PET-MAD-S 1.6 (machine-learned potential) predicts that Nb2V2CN3 in P3m1, No. 156 has a bulk elastic modulus of 287 GPa. PET-OMAD-S (machine-learned potential) predicts that WV2TaC4 in Pmm2, No. 25 has a bulk elastic modulus of 302 GPa. DFT (PBEsol) predicts that MgO in Fm-3m has a bulk elastic modulus of 161 GPa. Experimentally, it has a bulk modulus of 163 GPa (300 K, adiabatic). PET-OMAD-S (machine-learned potential) gives chalcopyrite MgSiAs2 a bulk elastic modulus of 60 GPa. DFT (PBEsol) predicts that TiMoAlN in P-6m2, No. 187 has a bulk elastic modulus of 182 GPa. DFT (PBEsol) predicts that Pb2CdSnSe4 in P2/m has a bulk elastic modulus of 57 GPa. DFT (PBEsol) gives Mg2Cd2Se3S in Imm2, No. 44 a bulk elastic modulus of 71 GPa. DFT (PBEsol) predicts that GaAlP2 in Pmm2, No. 25 has a bulk elastic modulus of 86 GPa. PET-MAD-S 1.6 (machine-learned potential) gives Sr2Ca2Mg2P2BiSb in Cm, No. 8 a bulk elastic modulus of 39 GPa. DFT (PBEsol) gives ZrSnS2Se2 in Imm2, No. 44 a bulk elastic modulus of 34 GPa. DFT-LDA gives BeZn3S4 in P-43m, No. 215 a bulk elastic modulus of 90 GPa. SevenNet-0 (machine-learned potential) predicts that PbTe3 in P4/mmm, No. 123 has a bulk elastic modulus of 41 GPa. PET-OMAD-S (machine-learned potential) predicts that Ta2WSi2 in P4/mbm, No. 127 has a bulk elastic modulus of 222 GPa. PET-OMat-S (machine-learned potential) gives Ga4AlAs5 in Imm2, No. 44 a bulk elastic modulus of 61 GPa. DFT (PBEsol) gives Zr2ZnAl in Cmmm, No. 65 a bulk elastic modulus of 110 GPa. HSE06 hybrid DFT predicts that Ba2HgBiSb in P2_1/m, No. 11 has a bulk elastic modulus of 29 GPa. DFT (PBEsol) predicts that Pd2AuZn3 in P4/mmm has a bulk elastic modulus of 157 GPa. DFT (PBEsol) gives ZnHf4InC2 in P-6m2, No. 187 a bulk elastic modulus of 136 GPa. DFT-LDA predicts that Rb2Pb2S3 in C2/m has a bulk elastic modulus of 17 GPa. PBE0+SOC gives Lu3ScS4F4 in I4mm, No. 107 a bulk elastic modulus of 119 GPa. DFT (PBEsol) predicts that AgIn2SnBi in P3m1 has a bulk elastic modulus of 52 GPa. DFT (PBEsol) predicts that Ag3As in Pmmn, No. 59 has a bulk elastic modulus of 109 GPa. PET-OMat-S (machine-learned potential) gives V9Ti2Re in Cmmm a bulk elastic modulus of 161 GPa. GFN1-xTB (tight binding) predicts that InGa6P7 in I-4m2, No. 119 has a bulk elastic modulus of 71 GPa.